DFT results

Crystal  Space group  Case  measured  Theory  Remark  Result
SnSi2Ge3  P3m1  Sb substituting for Ge (next to 1 Ge and 3 Sn), 1 in 12  -  AM05  doubtful  electronic density of states near the Fermi level (within about 0.4 eV) 0.177 states/eV per atom
Ta3NbC4  C2/m  (010) surface, 7.9 Å film  -  r²SCAN  -  electronic density of states near the Fermi level (within about 0.2 eV) 0.441 states/eV per atom
α-V2O5  Pmmn  sheet, 2 layers  -  r2SCAN+rVV10  -  cleavage energy E<sub>cl</sub> 0.51 J/m²
triclinic ScInSiGeO<sub>7</sub>  P1  -  -  r²SCAN  doubtful: it includes the strain energy of another functional's geometry  ΔE<sub>mix</sub> vs. C2 ScInGe<sub>2</sub>O<sub>7</sub> and C2 ScInSi<sub>2</sub>O<sub>7</sub> 6.289 meV/atom
BiSbOS<sub>2</sub>  -  2D sheet  -  HSE06+D3(BJ)  doubtful  ionization potential (IP) 5.36 eV
β-NaFeO2-type ZnGeN<sub>2</sub>  -  -  -  MACE-MPA-0+D3(BJ) (machine-learned potential)  -  formation energy per atom -0.34 eV atom⁻¹
gamma-LiAlO<sub>2</sub>  -  sodium incorporated on the lithium sublattice, 1 out of 8  -  GGA-PBEsol  -  a 5.203 Å; length of lattice vector c 6.368 Å; mean distance between the dopant and its 4 nearest neighbours 2.197 Å; volume change per atom 2.799 %
orthorhombic BiSbCl<sub>8</sub>  Immm  -  -  PBE+D3(BJ)  -  formation energy per atom -0.80 eV atom⁻¹
trigonal SnC<sub>3</sub>Si<sub>12</sub>  P3m1  -  -  GGA-PBEsol  -  cell volume per atom 16.7 Å3/atom
monoclinic Sc<sub>5</sub>InN<sub>6</sub>  P2/m  neutral nitrogen vacancy defect (site 3 of 4), 24-atom host supercell  -  r²SCAN  -  average nearest-neighbor outward relaxation at the defect site 0.072 Å; maximum atomic displacement in the host lattice 0.077 Å
tetragonal ordered GaP<sub>0.5</sub>As<sub>0.5</sub> (100)  P-4m2  slab thickness = 13.7 Å  GaP0.5As0.5 (alloy, F-43m): smallest direct gap 2.04 eV (polycrystal, 1e+17 carriers per cm³, 300 K, electroreflectance)  PBEsol+D3  -  computed direct band gap 1.128 eV
delta′-Ti2N  I41/amd  (001) surface, 11.0 Å film  -  GGA-PBE  -  electronic density of states near the Fermi level (within about 0.2 eV) 0.607 states/eV per atom
rhombohedral YAlN<sub>2</sub>  R-3m  mercury incorporated on the yttrium sublattice, 1 out of 7  -  GGA-PBEsol  -  energy of substitution 6.04 eV
HfZrSe4  -  sheet  -  HSE  -  ionization potential (IP) 6.12 eV
B2 AuZn (110)  -  slab thickness = 11.2 Å  -  GGA-PBE  -  average distance from each atom to its closest neighbor 2.750 Å; film thickness measured between the outermost atomic centers 9.253 Å; minimum interatomic distance 2.734 Å
MoTe<sub>2</sub>  -  2D sheet  -  HSE06@PBE  -  conduction band minimum below the vacuum level 3.41 eV